Q: What does revPBE0+SOC give for GaIn3TeSeS2 in Cm (remark: doubtful: it includes the strain energy of another functional's geometry)?
A: The energy of mixing from Ga4TeSeS2 and In4TeSeS2 in the Cm structure is 1.312 meV/atom.

Task: estimate the LDA result for Ga2In2TeSeS2 in Cm.
Answer: energy of mixing from Ga4TeSeS2 and In4TeSeS2 in the Cm structure 5.506 meV/atom